Simulation summary

- Sn6Ge2TeSe7 [I4/mmm]: PET-OMAD-S (machine-learned potential) volume 26 Å³/atom
- rhombohedral Ti3Pd4 [R-3, #148], Cu at the Pd position (Cu_Pd) (8-fold site), site fraction 1/16: MACE-MPA-0 (machine-learned potential) substitution energy 0.7 eV
- monoclinic Y6GaTe5 [C2/m, #12], (010) slab, film thickness 12.8 Å: HSE06 (remark: doubtful: it includes the strain energy of another functional's geometry) surface energy 0.7 J/m2
- Cu2O3 [Fdd2], Cd substituting for Cu, 1 in 12: GGA-PBEsol calculated gap between filled and empty levels 0.000 eV
- orthorhombic WAl3 [Pmm2, #25], neutral missing W atom (v_W), 32 atoms per supercell: mBEEF density of states within about 0.4 eV of the Fermi level 0.276 states/eV per atom
- cubic Ca2SiGeO6 [Fm-3m, #225]: rigid-ion Morse (force field) bulk modulus 224 GPa
- monoclinic AuAlS2 [P2/c, #13], neutral missing Al atom (v_Al), relative to the pure elements, supercell of 32 atoms: r²SCAN formation energy 5.7 eV
- monoclinic InGa5Se2S4 [Cm, #8]: rVV10 hole mass (harmonic mean over directions) 0.223 m_e
- trigonal LaGa2Ge2 [P-3m1, #164], neutral missing Ga atom (v_Ga), relative to the pure elements, supercell of 30 atoms: r²SCAN formation energy 0.7 eV
- ErFe2B2 [I4/mmm]: GGA-PBEsol magnetic moment 0.8 μB/atom
- monoclinic Cd5HgS3Se3 [Cm, #8], Zn at the Cd position (Zn_Cd) (site 1 of 5), site fraction 1/15: MACE-MPA-0 (machine-learned potential) substitution energy -0.2 eV
- hexagonal GeSb4Te7 [P-3m1, #164], Pt at the Sb position (Pt_Sb) (site 1 of 2), site fraction 1/16: rVV10 substitution energy 0.5 eV